GGA-PBE run on Ti₄W₃IrSi₈ (Pm) (remark: doubtful: it includes the strain energy of another functional's geometry) finished: formation energy = -0.34 eV per atom
GGA-PBEsol run on ZrPb₃S₈, 2D form, on the lattice of ZrSn3S8 finished: work function = 6.46 eV
r²SCAN run on CsBiNb₂O₇ (P4/mmm) finished: theoretical smallest direct gap = 2.498 eV
WC run on Fe₆Co₅Ni (Cmmm), +1% biaxial strain in the (001) plane finished: magnetic moment = 2.17 μB per atom